Compound	Space group	System	Method	Remark	Result
trigonal Ni<sub>5</sub>Rh<sub>4</sub>Ru	P3m1, no. 156	+2.25% biaxial strain in the (0001) plane	PBEsol	-	calculated electronic band gap 0.00 eV
K4HgP2	R-3m	-	HSE06@PBE	-	calculated direct band gap 1.664 eV
hexagonal InCu<sub>6</sub>Pt	P-6m2, no. 187	at 7.5 GPa	PBEsol	-	density of states N(E) averaged over approximately E<sub>F</sub> ± 0.2 eV 0.333 states/eV per atom
YbPd2Pt	P4/mmm	-	SevenNet-0 (machine-learned potential)	without LO-TO splitting	maximum zone-center phonon frequency (no LO-TO splitting) 143 cm⁻¹